{"compound": "clean silicon (100) surface with p(2×2) dimer buckling", "system": "band of the symmetric N-C stretch of CH3 bonded to N (mixed with the rock of CH3 bonded to N; Si-N stretch of N bonded to two C and Si; one mode per cell) at the reacting site after the step SiMe3(NMe2) → SiMe3* + NMe2*, simulation cell of 1.2 nm²", "method": "PBEsol", "remark": "not checked against measurements; the product may have lower forms", "integrated IR absorption intensity per cell, polarised along the surface normal [km/mol]": 20}
{"compound": "α-cristobalite SiO2(101) slab bearing 4.9 single silanols (≡Si-OH) per square nanometer of surface", "system": "band of the O-H stretch of OH bonded to Si (one mode per cell) at the reacting site before the step O-SiH3* + H2O → O-SiH2(OH)* + H2 (earlier: SiH3(NiPr2) binds at O-H and loses NiPr2 as HNiPr2), simulation cell of 1.6 nm²", "method": "rev-vdW-DF2", "remark": "not checked against measurements", "integrated IR absorption intensity per cell, polarised along the surface normal [km/mol]": 44}